tetragonal Cs3ZnCl5 [I4/mcm, no. 140], +3% uniaxial strain along [110], other dimensions held by DFT (PBEsol) → me* 0.42 m_e
monoclinic Cd3SSe2 [Cm, no. 8], -0.5% uniaxial strain along [001] by vdW-DF-C09 → me* 0.08 m_e
trigonal ordered CdS0.5Se0.5 [P3m1, no. 156] by DFT (PBE) → me* 0.08 m_e
monoclinic B6AlSb7 [Cm, no. 8], +1.2% uniaxial strain along [100] by DFT (PBE) (remark: doubtful: the gap is so narrow that the bands may be inverted) → me* 0.31 m_e
tetragonal Pb2ZrTiO6 [P4mm, no. 99] by DFT (PBE) (remark: doubtful) → me* 0.97 m_e
monoclinic ordered MoS1.5Se0.5 [P2_1/m, no. 11], +1.5% uniaxial strain along [010] by PBE+D3(BJ) (remark: doubtful) → me* 0.89 m_e
W4Se7S [Cm] by GFN1-xTB (tight binding) (remark: doubtful) → me* 0.57 m_e
tetragonal Sc2InYN4 [P4/mmm, no. 123] by DFT (PBEsol) (remark: doubtful: the gap is so narrow that the bands may be inverted) → me* 0.20 m_e
trigonal ordered K0.5Na0.5Cl [P-3m1, no. 164], -0.75% biaxial strain in the (0001) plane by rev-vdW-DF2 → me* 0.42 m_e
Sc2InN3 [P-3m1], at 1.5 GPa by revPBE → me* 0.51 m_e
monoclinic MgGeO2 [Pm, no. 6] by rev-vdW-DF2 → me* 0.39 m_e
tetragonal ScTaO4 [P-4m2, no. 115] by r2SCAN meta-GGA (remark: doubtful) → me* 0.72 m_e